Computed values

Formula	System	Theory	Remark	Result
polar orthorhombic (Pca21) Hf0.5Zr0.5O2 with Sc on 6.25% of the cation sites and H on 3.12% of the anion sites	stress-free, one quasi-random Hf15Zr15Sc2O62H2 cell, single domain, axis 1 the long one and 3 along the polarization as counted from fluorite	r2SCAN	not checked against measurements	piezoelectric charge constant d33 -1.4 pm/V; piezoelectric charge constant d31 -3.4 pm/V; piezoelectric charge constant d32 -2.4 pm/V; piezoelectric charge constant d15 -3.3 pm/V; piezoelectric charge constant d24 6.8 pm/V; d33,f (clamped film, along c) -3.07 pm/V
Sr- and Ta-codoped o-HfO₂ (Pca2₁), Sr at 3.12% and Ta at 6.25% of the cation sublattice	fully relaxed, one Hf₂₉Ta₂SrO₆₄ special quasirandom structure (SQS), single-domain, x_1 along the long axis and x_3 along P, with P referenced to fluorite	PBEsol	not checked against measurements	piezoelectric charge constant d33 -2.0 pm/V; piezoelectric charge constant d31 -3.1 pm/V; piezoelectric charge constant d32 -1.8 pm/V; piezoelectric charge constant d15 -2.3 pm/V; piezoelectric charge constant d24 8.3 pm/V; d33,f (clamped film, along c) -3.59 pm/V
w-AlN with 25% of the cation sites occupied by Mg and 25% by Hf (dopants filling adjacent c-planes in sequence)	single-domain configuration, supercell of Al₂₄Mg₁₂Hf₁₂N₄₈, σij = 0 for all components	PBEsol	the same calculation in r2SCAN+rVV10 missed its lab check	piezoelectric charge constant d33 12.5 pm/V; piezoelectric charge constant d31 -5.3 pm/V; piezoelectric charge constant d15 -6.7 pm/V; d33,f (clamped film, along c) 6.95 pm/V
HfO₂:Y (Pca2₁, Y on 12.5% of cation sites, 3.12% of O sites vacant for charge balance), dopants filling adjacent (010) cation planes in turn	zero stress, Hf₂₈Y₄O₆₂ supercell, single domain, axis 1 ∥ long axis, axis 3 ∥ P (fluorite reference)	PBEsol	not checked against measurements	piezoelectric charge constant d33 -1.6 pm/V; piezoelectric charge constant d31 -1.2 pm/V; piezoelectric charge constant d32 -2.3 pm/V; piezoelectric charge constant d15 0.0 pm/V; piezoelectric charge constant d24 7.6 pm/V; d33,f (clamped film, along c) -2.72 pm/V
Sr- and Nb-codoped o-HfO₂ (Pca2₁), Sr at 6.25% and Nb at 12.5% of the cation sublattice	fully relaxed, one Hf₂₆Nb₄Sr₂O₆₄ special quasirandom structure (SQS), single-domain, x_1 along the long axis and x_3 along P, with P referenced to fluorite	PBEsol	not checked against measurements	piezoelectric charge constant d33 -0.6 pm/V; piezoelectric charge constant d31 -5.3 pm/V; piezoelectric charge constant d32 -2.7 pm/V; piezoelectric charge constant d15 -2.2 pm/V; piezoelectric charge constant d24 11.3 pm/V; d33,f (clamped film, along c) -3.02 pm/V
Sr- and W-codoped o-ZrO₂ (Pca2₁), Sr at 6.25% and W at 6.25% of the cation sublattice	fully relaxed, one Zr₂₈Sr₂W₂O₆₄ special quasirandom structure (SQS), single-domain, x_1 along the long axis and x_3 along P, with P referenced to fluorite	PBEsol	not checked against measurements; uncertain, as one strain is very soft	piezoelectric charge constant d33 -3.4 pm/V; piezoelectric charge constant d31 -4.6 pm/V; piezoelectric charge constant d32 -2.5 pm/V; piezoelectric charge constant d15 -3.8 pm/V; piezoelectric charge constant d24 11.3 pm/V
polar orthorhombic (Pca21) HfO2 with Pr on 18.8% of the cation sites and compensating vacancies on 4.69% of the O sites	stress-free, one quasi-random Hf26Pr6O61 cell, single domain, axis 1 the long one and 3 along the polarization as counted from fluorite	HSE06	not checked against measurements; the polar phase is strongly distorted	piezoelectric charge constant d33 -1.1 pm/V; piezoelectric charge constant d31 -3.2 pm/V; piezoelectric charge constant d32 -0.3 pm/V; piezoelectric charge constant d15 0.4 pm/V; piezoelectric charge constant d24 3.9 pm/V; d33,f (clamped film, along c) -2.18 pm/V
Pca2₁ ZrO₂ with 12.5% Tb on cation sites, compensated by vacancies on 3.12% of O sites	fully relaxed, one Zr₂₈Tb₄O₆₂ special quasirandom structure (SQS), single-domain, x_1 along the long axis and x_3 along P, with P referenced to fluorite	HSE06	not checked against measurements; a more distorted form of the stress-free polar phase is lower	piezoelectric charge constant d33 -1.0 pm/V; piezoelectric charge constant d31 -1.1 pm/V; piezoelectric charge constant d32 -2.2 pm/V; piezoelectric charge constant d15 -0.7 pm/V; piezoelectric charge constant d24 10.0 pm/V; d33,f (clamped film, along c) -2.08 pm/V